HgZn7Te8 (space group F-43m), wavelength: 670, thickness: 2500, diameter: 30, bias: 5, gap: HSE06, bands: semilocal | AMSET (on r2SCAN's bands) | electron drift mobility in the photodiode: 725.8 cm² V⁻¹ s⁻¹ | hole drift mobility in the photodiode: 63.9 cm² V⁻¹ s⁻¹
CaWO4 (space group I41/a) | AMSET (on r2SCAN's bands) | electron drift mobility in the photodiode: 3.1 cm² V⁻¹ s⁻¹ | hole drift mobility in the photodiode: 3.4 cm² V⁻¹ s⁻¹
GaZnKAs2 (space group Pnma), wavelength: 850, thickness: 1500, diameter: 30, bias: 3, gap: HSE06, bands: hse06 | AMSET (on HSE06's bands) | electron drift mobility in the photodiode: 112.9 cm² V⁻¹ s⁻¹ | hole drift mobility in the photodiode: 152.8 cm² V⁻¹ s⁻¹
GaY2SbO7 (space group Imma), wavelength: 248, thickness: 2000, diameter: 50, bias: 3, gap: HSE06, bands: semilocal, shift: 0.22 | AMSET (on r2SCAN's bands) (remark: with an input set by hand) | electron drift mobility in the photodiode: 62.0 cm² V⁻¹ s⁻¹ | hole drift mobility in the photodiode: 7.8 cm² V⁻¹ s⁻¹
KSbS2 (space group C2/c), wavelength: 355, thickness: 2000, diameter: 80, bias: 5, gap: HSE06, bands: semilocal | AMSET (on r2SCAN's bands) | electron drift mobility in the photodiode: 19.5 cm² V⁻¹ s⁻¹ | hole drift mobility in the photodiode: 11.2 cm² V⁻¹ s⁻¹
CdCe2N2Se2 (space group P42/nmc) | AMSET (on r2SCAN's bands) | electron drift mobility in the photodiode: 0.3 cm² V⁻¹ s⁻¹ | hole drift mobility in the photodiode: 45.8 cm² V⁻¹ s⁻¹
InGeAsS (space group P3m1), wavelength: 580, thickness: 500, diameter: 5, bias: 0, gap: HSE06, bands: semilocal | AMSET (on r2SCAN's bands) | electron drift mobility in the photodiode: 551.4 cm² V⁻¹ s⁻¹ | hole drift mobility in the photodiode: 224.0 cm² V⁻¹ s⁻¹
GaCsSb2 (space group Pna21), wavelength: 670, thickness: 2000, diameter: 20, bias: 3, gap: HSE06, bands: semilocal | AMSET (on r2SCAN's bands) | electron drift mobility in the photodiode: 32.3 cm² V⁻¹ s⁻¹ | hole drift mobility in the photodiode: 15.6 cm² V⁻¹ s⁻¹